Computed values

ZnSnF6 (space group R-3) / r2SCAN+U / density 4.66 g/cm³ / energy above competing phases -78 meV/atom
AsMgPSi (space group I212121) / r2SCANh / electronic permittivity 7.81 / lowest optical vibration at Γ 105 cm⁻¹ / highest vibration at Γ, with the longitudinal shift 502 cm⁻¹